[r2SCAN] YScMn₂CSi₂ (Cm), (010) slab, 7.4 Å thick: magnetic moment = 0.7 μ_B/atom
[r2SCAN] KOsF₆ (R-3), (11-20) slab, 3.8 Å thick: magnetic moment = 0.4 μ_B/atom